Calculated properties

[r2SCAN with spin–orbit coupling] SbSe2 (space group #12), conduction electrons (remark: The undoped crystal's own electrons and holes change the coefficient by 10 μV/K or more up to 10¹⁸ per cm³ at 900 K, and the second set's often at heavier doping and lower temperature too. Those values hang on the gap, and on giving electrons and holes the same relaxation time. r2SCAN usually makes a gap too narrow. HSE06 gives these bands a gap of 1.14 eV): max. power factor/τ (Seebeck magnitude ≥ 100 μV/K, T = 300 K) = 4.6 ×10¹⁰ W/(m K² s)
[HSE06 with spin–orbit coupling] Cs3ZnCl5 (space group #140), p-type transport (remark: The holes are so heavy that they may hop rather than move in bands, which the calculation assumes): peak relaxation-time-normalized power factor at room temperature = 15 ×10¹⁰ W/(m K² s), peak relaxation-time-normalized power factor at 600 K = 16 ×10¹⁰ W/(m K² s), peak relaxation-time-normalized power factor at 900 K = 14 ×10¹⁰ W/(m K² s)
[HSE06 with spin–orbit coupling] NaYTiO4 (space group Pbcm), electrons: peak relaxation-time-normalized power factor at room temperature = 9.3 ×10¹⁰ W/(m K² s), peak relaxation-time-normalized power factor at 600 K = 18 ×10¹⁰ W/(m K² s), peak relaxation-time-normalized power factor at 900 K = 26 ×10¹⁰ W/(m K² s)
[r2SCAN with spin–orbit coupling] zinc-blende gallium phosphide, p-type transport: peak relaxation-time-normalized power factor at room temperature = 15 ×10¹⁰ W/(m K² s), peak relaxation-time-normalized power factor at 600 K = 43 ×10¹⁰ W/(m K² s), peak relaxation-time-normalized power factor at 900 K = 77 ×10¹⁰ W/(m K² s)
[r2SCAN with spin–orbit coupling] Ag2BeSnS4 (space group I-42m), electrons (remark: The undoped crystal's own electrons and holes change the coefficient by 10 μV/K or more up to 10¹⁸ per cm³ at 900 K, and the second set's often at heavier doping and lower temperature too. Those values hang on the gap, and on giving electrons and holes the same relaxation time. r2SCAN usually makes a gap too narrow. HSE06 gives these bands a gap of 1.45 eV): max. power factor/τ (Seebeck magnitude ≥ 100 μV/K, T = 300 K) = 1.9 ×10¹⁰ W/(m K² s), max. power factor/τ (Seebeck magnitude ≥ 100 μV/K, T = 600 K) = 6.4 ×10¹⁰ W/(m K² s), max. power factor/τ (Seebeck magnitude ≥ 100 μV/K, T = 900 K) = 28 ×10¹⁰ W/(m K² s)
[r2SCAN with spin–orbit coupling] LiNdGe (space group #189), conduction electrons (remark: The undoped crystal's own electrons and holes change the coefficient by 10 μV/K or more up to 10¹⁹ per cm³ at 300 K, up to 10²⁰ at 600 K and up to 10²⁰ at 900 K, and the second set's often at heavier doping and lower temperature too. Those values hang on the overlap, and on giving electrons and holes the same relaxation time. r2SCAN can close a real gap. In the DFT code and without spin-orbit coupling, HSE06 gives these bands no gap): peak relaxation-time-normalized power factor at room temperature = 6.0 ×10¹⁰ W/(m K² s), peak relaxation-time-normalized power factor at 600 K = 11 ×10¹⁰ W/(m K² s), peak relaxation-time-normalized power factor at 900 K = 13 ×10¹⁰ W/(m K² s)
[HSE06 with spin–orbit coupling] BaPt2P3 (space group #14), conduction electrons: peak relaxation-time-normalized power factor at room temperature = 9.1 ×10¹⁰ W/(m K² s), peak relaxation-time-normalized power factor at 600 K = 23 ×10¹⁰ W/(m K² s), peak relaxation-time-normalized power factor at 900 K = 33 ×10¹⁰ W/(m K² s)
[r2SCAN with spin–orbit coupling] alpha-zirconium sulfate, conduction electrons: peak relaxation-time-normalized power factor at room temperature = 15 ×10¹⁰ W/(m K² s), peak relaxation-time-normalized power factor at 600 K = 23 ×10¹⁰ W/(m K² s), peak relaxation-time-normalized power factor at 900 K = 26 ×10¹⁰ W/(m K² s)
[r2SCAN with spin–orbit coupling] AgAlGe2O6 (space group #15), p-type transport: peak relaxation-time-normalized power factor at room temperature = 5.7 ×10¹⁰ W/(m K² s), peak relaxation-time-normalized power factor at 600 K = 7.3 ×10¹⁰ W/(m K² s), peak relaxation-time-normalized power factor at 900 K = 6.8 ×10¹⁰ W/(m K² s)
[r2SCAN with spin–orbit coupling] PrPdP (space group #194), conduction electrons (remark: The undoped crystal's own electrons and holes change the coefficient by 10 μV/K or more up to 10²¹ per cm³ at 300 K, up to 10²¹ at 600 K and up to 10²¹ at 900 K, and the second set's often at heavier doping and lower temperature too. Those values hang on the overlap, and on giving electrons and holes the same relaxation time. r2SCAN can close a real gap. In the DFT code and without spin-orbit coupling, HSE06 gives these bands no gap): peak relaxation-time-normalized power factor at room temperature = 0.61 ×10¹⁰ W/(m K² s), peak relaxation-time-normalized power factor at 600 K = 2.5 ×10¹⁰ W/(m K² s), peak relaxation-time-normalized power factor at 900 K = 5.0 ×10¹⁰ W/(m K² s)
[HSE06 with spin–orbit coupling] Na3B3O4(OH)4 (space group #9), conduction electrons: peak relaxation-time-normalized power factor at room temperature = 3.1 ×10¹⁰ W/(m K² s), peak relaxation-time-normalized power factor at 600 K = 8.7 ×10¹⁰ W/(m K² s), peak relaxation-time-normalized power factor at 900 K = 16 ×10¹⁰ W/(m K² s)
[HSE06 with spin–orbit coupling] CuScHfSe4 (space group #74), conduction electrons: peak relaxation-time-normalized power factor at room temperature = 3.1 ×10¹⁰ W/(m K² s), peak relaxation-time-normalized power factor at 600 K = 13 ×10¹⁰ W/(m K² s), peak relaxation-time-normalized power factor at 900 K = 27 ×10¹⁰ W/(m K² s)